Formula & Space group & Case & Theory & Substitution energy E$_{sub}$ [eV] \\
\hline
tetragonal Li$_2$InAlSe$_4$ (lithium indium aluminum selenide) & I$\bar{4}$2m & Pb$_{\mathrm{In}}$, 1 out of 4 & GGA-PBEsol & 1.10 \\